Simulation summary

- Ga2AsSb (P21): v2-sregTM near-Fermi-level density of states (DOS, window half-width ≈ 0.2 eV) 0.384 states/eV per atom
- Cr2TeO6 (P42/mnm), (001) surface, 4.6 Å film: HSE03 electron affinity 3.30 eV
- Au-Ag compound Au5Ag (Amm2, orthorhombic), Va_Au^0 (site 2 of 5), 36-site supercell, μ_Ag at the Ag-rich limit: HSE06 hybrid DFT (remark: doubtful: it includes the strain energy of another functional's geometry) formation energy E_f 0.63 eV
- RbLiGeF6(11-20) (P312, trigonal), film thickness 10.4 Å: HISS+SOC (remark: doubtful: it includes the strain energy of another functional's geometry) E_surf 0.62 J/m²
- Ta-W compound Ta3W (R-3m, rhombohedral), (0001) surface, film thickness 4.7 Å: HSE06 hybrid DFT (remark: doubtful: it includes the strain energy of another functional's geometry) E_surf 3.23 J/m²
- LaY2In (I-4m2), (100) surface, 9.5 Å film: r2SCAN meta-GGA work function Φ 3.06 eV
- In3Ga2PSb4 (R3m), (11-20) surface, 6.6 Å film: r2SCAN meta-GGA electron affinity 4.47 eV
- thallium aluminum molybdenum oxide TlAlMo2O8 (P-3m1, trigonal), Va_O^0 (2-fold site), supercell of 36 atoms: evGW0@r2SCAN (remark: doubtful) computed widest gap in the density of states around E_F 4.149 eV
- gold tin antimonide AuSnSb (P3m1, trigonal), Va_Au^0, supercell of 27 atoms: HSE06 hybrid DFT near-Fermi-level density of states (DOS, window half-width ≈ 0.4 eV) 0.459 states/eV per atom
- Y-Ag-In-Ga compound Y4Ag2InGa (R-3m, rhombohedral), (11-20) surface, film thickness 5.1 Å: PET-OMAD-S (machine-learned potential) E_surf 0.96 J/m²
- TiSi3C4 (Cm), (010) surface, 7.8 Å film: optB88-vdW electron affinity 3.81 eV
- Ba3InSe4Br (Fmmm, orthorhombic), Cl_Br, substitution level 1/4: BEEF-vdW (remark: doubtful: it includes the strain energy of another functional's geometry) ΔE_sub -0.41 eV
- Au-Cu compound Au2Cu (P-62m, hexagonal), Va_Cu^0 (site 2 of 2), supercell of 27 atoms: r2SCAN meta-GGA near-Fermi-level density of states (DOS, window half-width ≈ 0.4 eV) 0.297 states/eV per atom
- Mg-Ni-Cu compound MgNi2Cu3 (R-3m, rhombohedral): EAM (force field) (remark: doubtful: it relaxed to a cell whose proportions differ from the given one's by over 8%) bulk modulus K 120 GPa
- PtNi3 (I4/mmm), (100) surface, 3.6 Å film: HSE06 hybrid DFT (remark: doubtful: the cells may be in different spin or electronic states, so their differences needn't come from the stated change) work function Φ 4.80 eV
- Ca-Rh-Al compound CaRh2Al2 (P4/mbm, tetragonal), (100) surface, film thickness 3.7 Å: BEEF-vdW computed electronic band gap 0.00 eV
- tin telluride SnTe2 (P-3m1, trigonal), (0001) surface, film thickness 11.3 Å: optPBE-vdW work function Φ 5.21 eV
- Ti-V-Mo compound TiV2Mo (F-43m, cubic), (110) surface, film thickness 8.6 Å: DFT (PBEsol) near-Fermi-level density of states (DOS, window half-width ≈ 0.2 eV) 1.488 states/eV per atom
- YScCSe(11-20) (R3m, rhombohedral), film thickness 5.4 Å: DFT (PBEsol) valence band maximum below the vacuum level 3.55 eV
- YCo2Si2 (I4/mmm), (100) surface, 5.7 Å film: MACE-MPA-0 (machine-learned potential) E_surf 1.99 J/m²
- Ti-Cu-Al compound Ti2Cu3Al (Cmmm, orthorhombic), (100) surface, film thickness 4.1 Å: DFT (PBEsol) near-Fermi-level density of states (DOS, window half-width ≈ 0.2 eV) 1.081 states/eV per atom, degree of spin polarisation around E_F 11.46 %, largest on-site spin moment 0.682 μ_B
- barium molybdenum oxide Ba3MoO6 (C2/m, monoclinic): r2SCAN+D3(BJ) effective mass of electrons 0.87 m0
- yttrium scandium indium nitride YScIn2N4 (P4mm, tetragonal): r2SCAN meta-GGA (remark: doubtful) harmonic mean of the directional hole effective masses 0.752 m0
- titanium tantalum silicide TiTaSi (P31m, trigonal): r2SCAN meta-GGA unit-cell edge length a 6.766 Å, cell parameter along the c axis 3.551 Å
- Sn2Sb2Se5 (P-3m1): rVV10 formation enthalpy -0.35 eV atom⁻¹; vs observed: Sn2Sb2Se5 (phase not stated): formation enthalpy = -338.6 kJ/mol (298 K, EMF)
- zirconium molybdenum chromium carbide ZrMoCr2C2 (P4mm, tetragonal): r2SCAN+rVV10 volume 11.7 Å3/atom
- Nb-Cr compound Nb2Cr (I4/mmm, tetragonal), O_i^0, supercell of 27 atoms: DFT (PBEsol) near-Fermi-level density of states (DOS, window half-width ≈ 0.4 eV) 0.946 states/eV per atom
- BaMnP2O7 (P-1, triclinic): r2SCAN meta-GGA largest on-site spin moment 4.566 μ_B
- Ti-Cu-Ga compound Ti3Cu2Ga (P4/mmm, tetragonal): r2SCAN meta-GGA volume 14.5 Å3/atom
- Pd-Au compound PdAu6 (P4/mmm, tetragonal): MGGAC near-Fermi-level density of states (DOS, window half-width ≈ 0.4 eV) 0.268 states/eV per atom
- Ti-Ni compound Ti7Ni3 (P63mc, hexagonal): SevenNet-l3i5 (machine-learned potential) single-crystal elastic constant C44 17.61 GPa, Poisson's ratio (Hill) 0.428, polycrystalline longitudinal sound velocity 5.169 km s⁻¹, polycrystalline shear wave velocity 1.828 km s⁻¹, θ_D from elastic constants 248.3 K
- Mg-Ag-Cd-Pb compound Mg10Ag12CdPb (C2/m, monoclinic): r2SCAN meta-GGA formation enthalpy -0.17 eV atom⁻¹